Sn₄Hg₂SeS₂Te₃ [Pm] / PBE0-1/3 / theoretical energy gap 1.7 eV